Q: What does r2SCAN+rVV10 give for Fm-3m Xe(110) on Ibam SiSe2(010)?
A: The work of separation per unit area is 0.10 J m⁻², the minimum interfacial distance is 3.88 angstrom and the interface dipole Δ is -0.10 eV.

Q: What does r2SCAN with HSE06 band edges give for a TiAl/AlP(110) Schottky contact (remark: this method failed a lab check: a barrier's change between two contacts on one III–V crystal; this method failed a lab check: a barrier's change between two nitrides or other such compounds on Si or Ge)?
A: The Schottky barrier to the conduction band is 0.45 eV and the Schottky barrier to the valence band is 1.81 eV.

Q: What does dielectric-dependent PBE0 give for amorphous Sn0.6Sc0.4O1.8 on 4H-SiC (remark: a learned potential made the glass)?
A: The calculated forbidden gap width of the dielectric is 3.972 eV.

Task: estimate the r2SCAN+rVV10 result for In(101) deposited on GaPO4(01−12).
Answer: interfacial distance 2.59 angstrom